Calculated properties

Task: estimate the DFT-r2SCAN result for ZnPd3 [I4/mmm] (remark: without LO-TO splitting).
Answer: highest zone-center phonon frequency 217 cm-1

Task: estimate the DFT-PBEsol result for VGeAs [I4mm] (remark: without LO-TO splitting).
Answer: highest zone-center phonon frequency 253 cm-1

Task: estimate the DFT-PBEsol result for Ba2HFCl2 [P-4m2] (on the lattice of Sr2HFCl2) (remark: without LO-TO splitting).
Answer: highest zone-center phonon frequency 953 cm-1

Q: What does PET-OMAD-S (machine-learned potential) give for HfLaN2 [R-3m] (remark: without LO-TO splitting)?
A: The highest zone-center phonon frequency is 546 cm-1.